DFT results

NbMoMn4AlSn (P4/mmm), double counting: fixed, bands: r2scan, kelvin: 600 by r2SCAN+DMFT at 600 K with a fixed double counting -> magnetic ions' share of the states at the poorer edge of the gap by DMFT, taken as 0 if there is no gap or a wide band sets it 0.00 %
orthorhombic yttrium chromium germanide Y6CrGe (Pmc2_1, No. 26) by r2SCAN -> largest atomic moment 3.85 μB, magnetisation 0.13 T, size of the spin polarisation at Fermi level 35 %, lead of parallel spins over the best other order 21 meV per magnetic atom